gaseous Ni(CO)2(SMe2)⁺, doublet, cation of: dicarbonyl(dimethyl sulfide)nickel | ωB97X-D3(BJ) | ZPE correction 2.540 eV
gaseous FeH(CO)⁺, quintet, cation of: carbonylhydridoiron | ωB97X-D3(BJ) | ω_1 (harmonic, 6 modes in ascending order) 182 1/cm | ω_2 (harmonic, 6 modes in ascending order) 250 1/cm | ω_3 (harmonic, 6 modes in ascending order) 256 1/cm | ω_4 (harmonic, 6 modes in ascending order) 326 1/cm | ω_5 (harmonic, 6 modes in ascending order) 1937 1/cm | ω_6 (harmonic, 6 modes in ascending order) 2356 1/cm
the gas-phase ion-pair formation e⁻ + TiCl(NMe2) → TiCl⁺ + NMe2⁻ + e⁻ | PBE0-D3(BJ)//ωB97X-D3(BJ) (remark: not checked against measurements) | reaction threshold energy from thermochemistry at 0 K 10.13 eV
α-cristobalite SiO2(101) with 4.9 single silanols per nm², band of the bend of CH bonded to two C and Hf (mixed with the rock of CH3 bonded to N; the 3rd highest in wavenumber of 6 such; 2 modes per cell) at the reacting site after the step O-H* + HfCp(NMe2)3 → O-Hf(C5H5)(NMe2)2* + HNMe2, 1.6 nm² cell | GGA-PBEsol (remark: such values missed their lab check in r2SCAN+rVV10; the product may have lower forms) | intensity-weighted mean harmonic frequency 1042 1/cm